According to MACE-MPA-0 (machine-learned potential), Hf2N3V (P-3m1, no. 164) (+2.4% biaxial strain in the (11-20) plane) has a strain energy of 15.89 meV per atom and a mean in-plane stress (negative in compression) of 9.486 GPa. According to PET-OMat-S (machine-learned potential), Cs4HfZrI12 (R-3m) (+2% biaxial strain in the (10-10) plane, other dimensions held) has a strain energy of 1.810 meV per atom and a mean in-plane stress (negative in compression) of 0.277 GPa. At the GGA-PBE level, Ag3K2Na3Se4 (Cm, no. 8) (+2% biaxial strain in the (001) plane, other dimensions held) shows a strain energy of 3.212 meV per atom and a mean in-plane stress (negative in compression) of 0.942 GPa. According to GGA-PBEsol, BaPbNb2O6 (P4mm) (+2% biaxial strain in the (001) plane, other dimensions held) (remark: doubtful) has a strain energy of 12.52 meV per atom. According to SevenNet-l3i5 (machine-learned potential), Mo2N4WZr (P-3m1, no. 164) (-1% biaxial strain in the (11-20) plane) has a strain energy of 3.111 meV per atom and a mean in-plane stress (negative in compression) of -4.537 GPa. At the MACE-MPA-0 (machine-learned potential) level, Fe2Co6NiSi3 (I4/mmm) (+2% uniaxial strain along [100]) shows a strain energy of 2.737 meV per atom and a uniaxial normal stress (compression negative) of 4.174 GPa. At the GFN1-xTB (tight binding) level, Ge3Sn (P-3m1, no. 164) (+1.6% biaxial strain in the (0001) plane, other dimensions held) shows a strain energy of 5.779 meV per atom and a mean in-plane stress (negative in compression) of 2.097 GPa. At the GGA-PBEsol level, Lu2AsPO8 (I-4m2) (-1.6% biaxial strain in the (100) plane) (remark: doubtful) shows a strain energy of 8.206 meV per atom. According to PET-MAD-S 1.6 (machine-learned potential), Cu2InGaO4 (P-3m1) (+1% biaxial strain in the (10-10) plane) has a strain energy of 2.299 meV per atom and a mean in-plane stress (negative in compression) of 3.006 GPa. According to GGA-PBEsol, Sr2ZrSnO6 (I4/m) (-0.75% biaxial strain in the (001) plane) has a strain energy of 1.529 meV per atom and a mean in-plane stress (negative in compression) of -2.186 GPa. At the GFN1-xTB (tight binding) level, h-BN (P63/mmc) (+3.6% uniaxial strain along [1-100], other dimensions held) shows a strain energy of 29.38 meV per atom and a uniaxial normal stress (compression negative) of 27.52 GPa. At the PET-MAD-S 1.6+D3(BJ) (machine-learned potential) level, In7NP6 (Imm2, no. 44) (+2.4% shear strain between [010] and [001]) shows a strain energy of 2.140 meV per atom and a shearing stress of 1.163 GPa.